DFT results

| Crystal | System | Method | Remark | Surface segregation energy from the 6th atomic layer, negative if favorable [eV] | Subsurface segregation energy from layer 6 to layer 2, negative if favored [eV] | Segregation energy from the 6th to the 3rd atomic layer, negative if favorable [eV] | Layer-6-to-layer-4 segregation energy, negative values favour segregation [eV] |
|---|---|---|---|---|---|---|---|
| clean GaN(10-10) | neutral Sn atom on Ga's site, 1.32 nm² cell | rev-vdW-DF2//r2SCAN+rVV10 | r2SCAN+rVV10 missed its lab check; the reference has a trapped carrier, so it depends on that one's depth | -1.75 | -0.74 | -0.30 | -0.25 |